| Compound | System | Method | Remark | per-cell infrared absorption intensity for light polarized normal to the surface [km/mol] |
|---|---|---|---|---|
| β-Si₃N₄(0001) (NH₂: 6.0 nm⁻², NH: 6.0 nm⁻²) | band of the rock of CH3 bonded to C (mixed with the rock of CH3 bonded to N; the higher in wavenumber of 2 such; one mode per cell) at the reacting site after the step N-H* + Hf(NEtMe)4 → N-Hf(NEtMe)3* + HNEtMe, 1.5 nm² cell | r2SCAN+rVV10 | not checked against measurements; the product may have lower forms | 0.0 |
| bare Ru(0001) | band of the bend of SiH bonded to three Ru (mixed with the antisymmetric stretch of H bonded to Ru and Si; the lower in wavenumber of 2 such; 2 modes per cell) at the reacting site before the step SiH3* → SiH2* + H* (earlier: SiH4 dissociates at its bond to H), 1.0 nm² cell | rev-vdW-DF2 | not checked against measurements; other bonds also changed, which the equation doesn't show | 0.0 |